First-principles data

At the r2SCAN on HSE06 geometries level, a Nb_Hf-Zr_Hf pair in monoclinic HfO2 (No. 14) (charge -1, spin 1, about C1 symmetry, nucleus: Nb with 7 O at 2.11 to 2.28 Å, part of the defect and with the most spin) shows a site spin magnetisation (Voronoi-cell integration) of 1.428 electrons.
At the PBEsol on HSE06 geometries level, a La_Hf-W_Hf pair in ordered Hf0.5Zr0.5O2 (No. 7) (polar orthorhombic phase, Hf and Zr in alternate (001) planes, charge -1, spin 1, about C1 symmetry, nucleus: La with 8 O at 2.23 to 2.92 Å, part of the defect, 3.68 Å from the atom with the most spin) shows a site spin magnetisation (Voronoi-cell integration) of 0.007 electrons.
At the PBEsol on HSE06 geometries level, a Be_C center in 4H-CSi (4H polytype, charge +1, spin 3/2, on the quasi-cubic site of C, about C3v symmetry, nucleus: Si with 4 C at 1.87 to 1.90 Å, 4.76 Å from the atom with the most spin, mean of 3 alike) (remark: this charge is never the stable one) shows a site spin magnetisation (Voronoi-cell integration) of 0.017 electrons.
At the hybrid DFT (HSE06) level, Ir on Al's site in α-Al2O3 (R-3c) (charge +1, spin 1/2, about C3 symmetry, nucleus: Ir with 6 O at 1.97 to 1.99 Å, part of the defect and with the most spin) shows a site spin magnetisation (Voronoi-cell integration) of 0.717 electrons, an integrated s spin density inside the atomic PAW sphere of 0.045 electrons, an integrated p spin density inside the atomic PAW sphere of 0.006 electrons, a d-projected spin magnetization within the atom's PAW sphere of 0.715 electrons and a f-electron spin density integrated over the atomic PAW sphere of 0.001 electrons.
At the DD-PBE0 on HSE06 geometries level, a Ti_La center in hexagonal La2O3 (charge +2, spin 1/2, about Cs symmetry, nucleus: La with 7 O at 2.34 to 2.80 Å, 2.8 Å from the atom with the most spin, mean of 2 alike) shows a site spin magnetisation (Voronoi-cell integration) of -0.004 electrons.